{"formula": "AlN(0001) with every outermost Al atom capped, 75% by NH₂ and 25% by NH₃", "case": "reaction N-H* + Hf(MeCp)2Me2 → N-Hf(MeCp)Me2* + MeCpH (Hf(MeCp)2Me2 = dimethylbis(methylcyclopentadienyl)hafnium), A = 1.00 nm² per cell", "xc": "optB88-vdW//r2SCAN+rVV10", "remark": "r2SCAN+rVV10 missed its lab check on barriers; a higher saddle may lie on the way; a lower path may exist; crowded by its periodic images; the polar slab has an unscreened field", "activation energy from the adsorbed state [eV]": 2.52, "apparent barrier (transition state vs. separated reactants) [eV]": 1.58}
{"formula": "hydroxylated m-ZrO₂(1̄11) with 4.5 bridging OH/nm²", "case": "reaction O-H* + Ru(tmm)(CO)3 → O-Ru(CO)3(tmm·H)* (Ru(tmm)(CO)3 = tricarbonyl(trimethylenemethane)ruthenium) at a full inhibitor layer of butanal (bound by butanal + H* → C4H9O*; 3.0 per nm²), less one molecule per cell,, A = 1.33 nm² per cell", "xc": "ωB97M-V//r2SCAN+rVV10", "remark": "not checked against measurements", "energy of the adsorbed products relative to the separated reactants [eV]": -0.60}
{"formula": "reaction of [Sr(H₂O)₉]²⁺ with SO₄²⁻ in water to give [Sr(SO₄)(H₂O)₇] and 2 H₂O", "case": "ligand, in any protonation state: sulfate", "xc": "LC-ωPBE-D3(BJ)/SMD//B3LYP-D4 with no outer waters", "remark": "the same calculation in ωB97M-V/SMD missed its lab check; the method's mean absolute error on like measurements is 8.8 log units", "log K for binding at 25 °C": 7.2}
{"formula": "an extra Cd atom in amorphous Al2O3", "case": "charge +2, mean over cells", "xc": "r2SCAN", "remark": "a learned potential made the glass", "Bader charge of Cd at the transition state of migration [e]": 1.23, "total spin magnetic moment at the top of the migration barrier [μB]": 0, "closest-atom distance from Cd in the transition-state configuration for migration [Å]": 2.04, "glass strain energy at the top of the migration barrier [eV]": 4.31}
{"formula": "β-phase Si₃N₄ (0001) surface functionalized with NH₂ at 6.0 groups/nm² and NH at 6.0 groups/nm²", "case": "etch step (*N)2(*NH)Si(SH) + HF(g) → (*N)2SiF(SH) + *NH2 (HF breaking the Si-N back bond (to *NH)), simulation cell of 1.50 nm²", "xc": "HSE06-D3(BJ)//r2SCAN+rVV10", "remark": "r2SCAN+rVV10 missed its lab check on barriers", "activation barrier relative to the adsorbed reactants [eV]": 2.18, "E(TS) − E(separated reactants) [eV]": 1.50, "reverse energy barrier ΔE‡ relative to an intermediate [eV]": 0.90}
{"formula": "orthorhombic Y₃Rh₃Ga₈", "sg": "Immm", "case": "r2SCAN-optimized geometry with lattice parameters a < b < c", "xc": "LAK + Boltzmann transport with a constant relaxation time", "remark": "the same calculation in r2SCAN missed its lab check on Hall coefficients for a constant mean free path; the mean Hall coefficient's sign depends on the scattering that is assumed", "ordinary Hall coefficient R_0 at 295 K in a weak field parallel to a (negative for electron-like carriers) [×10⁻¹⁰ m³/C]": -8.18, "ordinary Hall effect (OHE) coefficient in a weak b-axis magnetic field at 295 K (negative for electrons) [×10⁻¹⁰ m³/C]": -0.675, "low-field ordinary Hall coeff. (295 K, B ∥ c, n-type negative) [×10⁻¹⁰ m³/C]": 0.199, "ordinary Hall coefficient R_0 in the weak-field limit at 295 K, averaged over directions (negative for electron-like carriers) [×10⁻¹⁰ m³/C]": -2.88}
{"formula": "amorphous mixed oxide of indium, gallium and zinc in the atomic proportions 1:1:4", "case": "Zn atom (bonded to 4 O; 3.20 Å from the defect) at interstitial H (charge -1; as a hydroxyl; nearest metals In at 2.5 Å, Zn at 2.7 Å, Zn at 2.7 Å, Zn at 2.7 Å and Zn at 2.7 Å)", "xc": "HSE06 on r2SCAN geometries", "remark": "such values missed their lab check; a learned potential made the glass; metals trap two of the electrons, and in HSE06 such forms are almost never as stable as charge +1; includes a lasting rearrangement of the glass", "zinc-67 quadrupolar coupling C_Q [MHz]": 15.3}
{"formula": "two-atom system of uncharged H and W in free space", "case": "head-on impact, CM-frame energies, lowest electronic state obtained", "xc": "scalar-relativistic PBE0", "remark": "not checked against measurements; lacks spin-orbit coupling, which matters here", "turning-point distance for a collision energy of 1 eV [Å]": 1.199, "turning-point distance for a collision energy of 3 eV [Å]": 1.122, "turning-point distance for a collision energy of 10 eV [Å]": 0.964, "turning-point distance for a collision energy of 30 eV [Å]": 0.766, "turning-point distance for a collision energy of 100 eV [Å]": 0.545}